First-principles data

| crystal | space group | functional | magnetic moment [μB per atom] |
|---|---|---|---|
| BaOsIrB2 | I-4m2, tetragonal | r2SCANh | 0.00 |
| Ca2Pt9In2Ga6 | R-3m, rhombohedral | r2SCAN | 0.00 |
| BeIn2S4 | Fd-3m, cubic | HSE06 | 0.00 |
| Cs2BeSnTe4 | C2/c, monoclinic | r2SCAN | 0.00 |